{"formula": "HfO₂/Si(001)", "case": "Si atom (bonded to 1 N at 1.83 Å and 3 Si at 2.34 to 2.47 Å; bonded to the added N; 1.7 Å into the Si from the interface) at a Si dangling bond (backed by three Si) with N in place of the Si (charge 0; 1.0 Å into the Si from the interface) in a stack", "xc": "HSE06 hybrid DFT", "remark": "one small model of the interface", "net charge on Si from ground-state IAO population analysis [e]": 0.36}